| Formula | Symmetry | Theory | Remark | E_f [eV per atom] |
|---|---|---|---|---|
| VGaO4 | #141 | MS-PBEl | doubtful: it includes the strain energy of another functional's geometry | -1.92 |
| Pb2GeHgTe4 | #65 | PET-MAD-S 1.6 (machine-learned potential) | - | -0.24 |
| W3V3Sb2 | #155 | DFT (r2SCAN) | - | 0.04 |
| Mo2TaBC | #26 | DFT-PBEsol | - | -0.14 |
| Al6Ni4CoIr | #107 | DFT (LDA) | doubtful: it includes the strain energy of another functional's geometry | -0.74 |
| Zn2HgTe3 | #44 | DFT (r2SCAN) | - | -0.44 |
| HgPdF6 | #148 | WC | - | -1.59 |
| V2Co3 | Cmcm | AM05 | doubtful: it includes the strain energy of another functional's geometry | -0.13 |
| K4Na2AsBi | #187 | DFT-PBEsol | - | -0.38 |
| Sn2PdCu3Ag2 | #6 | DFT (r2SCAN) | - | -0.03 |
| Ge5Te6 | #166 | rev-vdW-DF2 | - | -0.08 |
| VTaSi | #129 | RPA@r2SCAN | - | -0.55 |
| C3H3P7S3 | #2 | r2SCAN+D3(BJ) | - | 0.14 |
| ZnCa | #123 | DFT (r2SCAN) | - | -0.22 |
| ReB3 | R-3m | SCAN | doubtful: it includes the strain energy of another functional's geometry | -0.05 |
| C6H12N2O4Sn | #15 | r2SCAN+rVV10 | - | -0.51 |
| Zn2Mg3Se2Te3 | #44 | MACE-MPA-0 (machine-learned potential) | - | -0.81 |
| Ni5Hf | #65 | DFT (r2SCAN) | - | -0.25 |
| Ga5NP4 | #44 | DFT-PBEsol | - | -0.35 |
| Ti6NiBi2 | P-62m | BEEF-vdW | - | -0.15 |
| NbTaCs6S8 | #215 | DFT (r2SCAN) | - | -1.47 |
| AlCo3WMo2Ge2 | #6 | PET-OMat-S (machine-learned potential) | - | -0.03 |
| ZrMgAg2SeS3 | #6 | DFT-PBEsol | - | -0.90 |
| MnPd5Si | P4/mmm | MS1 | doubtful: it includes the strain energy of another functional's geometry | -0.54 |
| MoWNbSe6 | #156 | rVV10 | - | -0.61 |
| PbGeSi3 | #44 | DFT (r2SCAN) | - | 0.22 |
| MoNbHfS6 | #146 | hybrid DFT (HSE06) | not the ground state; doubtful: it includes the strain energy of another functional's geometry | -1.13 |
| YAsSb | #129 | DFT-PBEsol | - | -0.82 |
| InCd2AgS4 | #121 | DFT-PBEsol | - | -0.52 |
| NbNi2Ge2 | #139 | PET-OMat-S (machine-learned potential) | - | -0.25 |
| AgScCs2F6 | #225 | PET-MAD-S 1.6 (machine-learned potential) | - | -3.24 |
| WGaCl6 | F-43m | DFT-PBEsol | - | -0.83 |